First-principles data

formula; symmetry; system; method; result
Pt10CdIn; Cmmm; +1.6% biaxial strain in the (001) plane, other dimensions held; DFT-r2SCAN; "density of states within about 0.4 eV of the Fermi level 0.843 states/eV per atom; energy relative to the unstrained cell 11.66 meV/atom; mean in-plane stress, positive in tension 7.011 GPa"
MnSnGe; I4mm; parallel spin configuration; DFT-r2SCAN; "density of states within about 0.4 eV of the Fermi level 0.446 states/eV per atom; spin polarisation near the Fermi level -15.33 %; largest spin moment on one atom 3.054 μB"
RuMo₄Ni; P3m1; -; SOGGA; density of states within about 0.2 eV of the Fermi level 0.948 states/eV per atom
Li₁₄P₂N₆O₃; P3̄; -1.2% biaxial strain parallel to (0001); DFT-r2SCAN; volume 8.6 Å³ per atom